formula & symmetry & functional & remark & net spin moment [μB per atom] \\
\hline
tetragonal Ca4IrAlSi2 & I4/mcm & r2SCAN & - & 0.00 \\
CoPtGa2Te6 & P-31m & r²SCAN+rVV10 & - & 0.00 \\
rhombohedral Al3RhO6 & R3 & r2SCAN & - & 0.00 \\
tetragonal Fe4Al9 & P4/mmm & r2SCAN & - & 0.00 \\
AgTiVO5 & P21/m & r2SCAN & - & 0.00 \\
Mn2PtAl & Pnma & r2SCAN & - & 0.00 \\
TiAg5Hg & Pmma & r2SCAN & - & 0.00 \\
monoclinic Cr2NbO6 & P21/c & r²SCAN+U & the magnetic order is undecided & 0.56 \\
Co3Ru & P-6m2 & r2SCAN & - & 0.00 \\
monoclinic U3N5 & C2/m & r2SCAN & the magnetic order is undecided & 0.38 \\
triclinic BiRuTaO7 & P1 & r²SCAN+rVV10 & the magnetic order is undecided & 0.03 \\
hexagonal TiCr2GeC2 & P63/mmc & r2SCAN & - & 0.69 \\
tetragonal SrLa5Ni2N6 & P4/mmm & r2SCAN & the magnetic order is undecided & 0.00 \\
triclinic MgFe2(CO3)4 & P-1 & r²SCAN+U & - & 0.00 \\
Ti3MnZn2C & Fd-3m & r2SCAN & - & 0.31 \\
monoclinic NaCoTaO4 & P21/c & r²SCAN+U & the magnetic order is undecided & 0.43 \\
cubic perovskite barium manganite & - & r²SCAN+U & - & 0.00 \\
BiFe3O6 & Pbcm & r²SCAN+U+rVV10 & - & 0.00 \\
FeMoO3 & C2/m & HSE06 & - & 0.40 \\
rhombohedral BaSnRuO5 & R3m & r2SCAN & - & 0.00 \\
cubic GeI2 (germanium diiodide) & Fd-3m & r2SCAN & - & 0.00 \\
monoclinic MnGaO2(BO3) & P21/c & r²SCAN+U & - & 0.38 \\
TaNF2 & P21/c & r²SCAN+rVV10 & - & 0.00 \\
orthorhombic ZnHfN & Pmm2 & r2SCAN & - & 0.00 \\